Calculated properties

r2SCAN run on La2Au4InGa3 (P-4m2, tetragonal) finished: density of states at the Fermi level with spin-orbit coupling = 0.54 per eV per atom